At the rVV10 level, HfReSe2Te2 (P-6m2, No. 187) shows a density of 8.280 g/cm³, an average nearest-neighbour interatomic distance of 2.743 Å, a length of lattice vector a of 3.664 Å, a lattice parameter c of 13.42 Å and an average distance from the Re site to its 6 nearest neighbors of 2.603 Å.
According to r²SCAN, Ca2AuPd (Fm-3m) has a density of 7.068 g/cm³, an average nearest-neighbour interatomic distance of 3.082 Å, a length of lattice vector a of 7.117 Å and an average distance from the Au site to its 8 nearest neighbors of 3.082 Å.
At the GGA-PBEsol level, SrAgI5Br (P1) shows a density of 4.672 g/cm³, an average nearest-neighbour interatomic distance of 2.808 Å, a length of lattice vector a of 4.887 Å, a lattice parameter b of 8.053 Å, a lattice parameter c of 8.302 Å and a mean shortest distance from Br to any other atom of 2.715 Å.
At the r²SCAN level, SrFe2SiP (I4mm, No. 107) shows a density of 5.215 g/cm³, an average nearest-neighbour interatomic distance of 2.398 Å, a length of lattice vector a of 3.911 Å, a lattice parameter c of 10.76 Å and an average distance from the Sr site to its 22 nearest neighbors of 3.432 Å.